Task: estimate the LAK on r2SCAN geometries result for an O atom (bonded to 5 In at 2.18 to 2.58 Å) in amorphous ternary oxide containing indium and zinc in a mole ratio of 5 to 1 (no defects, quench #1) (remark: such values missed their lab check; a learned potential made the glass).
Answer: ¹⁷O NMR quadrupolar coupling parameter C_Q -1.69 MHz

Task: estimate the r2SCAN result for a zinc-for-aluminum substitution (ZnAl) in scandium trialuminide (space group Pm-3m) (remark: not checked against measurements).
Answer: defect formation energy relative to the lowest-energy Zn site at the Al-rich limit where a native defect becomes spontaneous 0.00 eV, defect formation energy relative to the lowest-energy Zn site at the Sc-rich limit where a native defect becomes spontaneous 0.00 eV and ΔEf relative to the most stable Zn site (midpoint chemical potentials) 0.00 eV

Task: estimate the HSE06 result for a vacancy of O next to interstitial H in HfZrO4 (space group Pc) (an ordered alloy, in its lowest form at each charge) (remark: not checked against measurements).
Answer: E(3-/2-) - E_VBM 5.40 eV, pressure coefficient of ε(-2/-3) − EV 11 meV/GPa and pressure dependence of the (-2/-3) level depth below EC, d(EC − ET)/dP 0 meV/GPa

Q: What does a collision-limit estimate on CCSD(T)//PBE0-D3(BJ) give for the gas-phase reaction TaFCl4 → TaCl4 + F (remark: not checked against measurements)?
A: The upper limit of log10 k∞ (k∞ in s⁻¹) at 200 °C is -39.7, the upper limit of log10 k∞ (k∞ in s⁻¹) at 300 °C is -29.8 and the upper limit of log10 k∞ (k∞ in s⁻¹) at 400 °C is -22.8.

Q: What does r2SCAN with HSE06 band edges give for Er on Si's site in 4H-SiC (space group P63mc) (on the 2a site with 4 C neighbours at a mean 1.88 Å) (remark: such peaks were too low in GaN; this method missed its lab check on levels)?
A: The emission maximum assuming radiative electron capture by a center of charge 0 is 1.86 eV.

Q: What does harmonic transition-state theory on rev-vdW-DF2 give for the reaction N2H4* → 2 NH2* on Ru(0001) precovered with 1.3 (EtCp) per nm² (surface cell area 1.59 nm²) (remark: this method missed its lab check on clean surfaces' barriers)?
A: The lg(k_fwd/s⁻¹) at 200 °C is 10.3, the lg(k_fwd/s⁻¹) at 300 °C is 10.8, the lg(k_fwd/s⁻¹) at 400 °C is 11.2 and the lg(k_rev/s⁻¹) at 300 °C, site-normalised, unit coverages is -4.7.

Task: estimate the r2SCAN+rVV10 result for the removal of one surface atom as InF3(g) on initially bare amorphous InGaZnO4, after adsorbing 12.0 HF per nm² (1.16 nm² cell) (remark: not checked against measurements; a rebuilt layer, which a real surface needn't reach; an upper bound; one patch of a glass that a learned potential made).
Answer: ΔE_rem (minimum over sites found, any ligands supplied by the surface) 4.93 eV

Q: What does HSE06 on r2SCAN geometries give for a Ga atom (bonded to 4 O and 1 H; to 4 O without the defect; 1.86 Å from the defect) at interstitial H (charge -1; as H on metal; nearest metals Ga at 1.6 Å, Ga at 1.9 Å, Ga at 2.6 Å, Zn at 2.7 Å and Zn at 3.2 Å) in amorphous ternary oxide containing gallium and zinc in a mole ratio of 2 to 1 (remark: such values missed their lab check; a learned potential made the glass; usually not the lowest form at this charge; the sign means little, as η is near 1)?
A: The ⁷¹Ga C_Q is 27.9 MHz.

Q: What does transition-state theory on ωB97M-V//r2SCAN+rVV10 give for the reaction N-H* + HfCl4 → N-HfCl3* + HCl on a-Si2N2O with mixed termination (1.7 NH2 + 3.4 OH + 3.4 NH per nm²) (1.18 nm² supercell, gas pressure 10 Pa) (remark: r2SCAN+rVV10 missed its lab check on sticking probabilities; a lower path may exist; includes a surface proton's move; its edge-sharing tetrahedra may be unusually reactive; one patch of a glass that a learned potential made; the slab has a lower form; with estimated vibrations)?
A: The log10 of the site-normalized net reaction rate in s⁻¹ at 150 °C, with competing channels neglected is -7.1, the log10 of the site-normalized net reaction rate in s⁻¹ at 250 °C, with competing channels neglected is -3.4, the log10 of the site-normalized net reaction rate in s⁻¹ at 350 °C, with competing channels neglected is -0.9 and the log10 of the site-normalized net reaction rate in s⁻¹ at 450 °C, with competing channels neglected is -0.3.

Q: What does r2SCAN give for an O atom (bonded to 1 In and 2 Ga; 3.90 Å from the defect) at an O vacancy (charge +2; the missing O was bonded to 1 In and 2 Ga; nearest metals In at 1.9 Å, Ga at 2.0 Å, Ga at 2.1 Å, In at 3.3 Å and In at 3.4 Å) in amorphous ternary oxide containing indium and gallium in a mole ratio of 1 to 2 (remark: such values missed their lab check; a learned potential made the glass; includes a lasting rearrangement of the glass)?
A: The ¹⁷O NMR quadrupolar coupling parameter C_Q is 5.78 MHz and the asymmetry parameter of the nuclear quadrupole interaction is 0.36.

Task: estimate the PBEsol result for a rutile TiO2 supercell (24 formula units) containing 1 oxygen vacancy and 2 Al substituting for Ti (most stable ordering identified (Cm), optimized at zero stress, undistorted rutile axes labeled so that a ≤ b) (remark: not checked against measurements).
Answer: unit cell parameter a 4.582 Å, unit cell parameter b 4.582 Å, lattice constant c 2.939 Å, cell volume divided by the number of formula units 30.85 Å³ and greatest deviation of any interaxial angle from 90° 0.7 °

Q: What does B3LYP-D4/C-PCM with no outer waters give for the [SbOF2(OH)3]²⁻ dianion in the aqueous phase (singlet octahedral complex)?
A: The highest harmonic vibrational frequency is 3782 cm⁻¹.